* Sc2Ge2Te5 (P-3m1): rev-vdW-DF2 electron effective mass m* 0.50 m_e
* ordered Sc0.25In0.5Ga0.25N (Cm), (001) plane strained biaxially by -1.5%: GLLB-SC electron effective mass m* 0.18 m_e
* ordered Al0.25Ga0.75P (P-43m), (001) plane strained biaxially by -1.2%: PBE (remark: doubtful) electron effective mass m* 0.32 m_e
* LuYAl2O6 (P4/mmm): PBEsol electron effective mass m* 0.44 m_e
* TaSbO5 (I4mm): PBE electron effective mass m* 0.89 m_e
* CrNbO4 (Imm2): PBEsol electron effective mass m* 1.17 m_e
* Cs2LiLuCl6 (R-3m): LDA electron effective mass m* 1.12 m_e
* ordered W0.25Mo0.75S1.75Te0.25 (P3m1): PBE+D3(BJ) electron effective mass m* 0.73 m_e
* In4AlGaSe3S3 (Cm): LDA (remark: doubtful) electron effective mass m* 0.25 m_e
* HfSn2SiO8 (Cmm2), uniaxially strained by -2.25% along [010], zero transverse strain: r2SCAN+rVV10 electron effective mass m* 0.34 m_e
* FeHf2NbO8 (Cmm2): PBEsol (remark: doubtful) electron effective mass m* 1.82 m_e
* Cu2InScO4 (P-31m): GLLB-SC electron effective mass m* 0.61 m_e
* AgGaSSe (Cc): LDA electron effective mass m* 0.09 m_e
* ordered Sn0.25Ge0.75Te0.25Se0.75 (Pm), (001) plane strained biaxially by +2.4%: optB86b-vdW electron effective mass m* 0.27 m_e
* ordered Ga0.5Al0.5P (P-4m2), (001) plane strained biaxially by +0.5%: revPBE (remark: doubtful) electron effective mass m* 0.20 m_e
* ordered Sn0.25Si0.75O2 (Immm): PBEsol electron effective mass m* 0.36 m_e
* YLuSi2O7 (C2): PBE electron effective mass m* 0.50 m_e
* vacancy-ordered double perovskite cesium tellurium chloride: LDA electron effective mass m* 0.62 m_e
* ZrPtS2Se2, 2D slab, uniaxial ε = +4.5% along the shortest lattice translation: MS2 electron effective mass m* 0.43 m_e
* ScInGa2O6 (P-3m1), [0001], [1-100] shear strain component = +3%: PBE electron effective mass m* 0.29 m_e
* ordered AlTe0.5Se0.5 (R3m): rev-vdW-DF2 (remark: doubtful) electron effective mass m* 0.41 m_e
* ordered Mg0.25Cd0.5Zn0.25O (Pm), uniaxial [001] strain of +3%: PBEsol electron effective mass m* 0.14 m_e
* spinel Y2CdS4 (Fd-3m), under biaxial strain of +1% in the (001) plane, other dimensions fixed: r2SCAN+D3(BJ) electron effective mass m* 0.26 m_e
* CuAu-ordered Ga2AsP (P-4m2): WC electron effective mass m* 0.07 m_e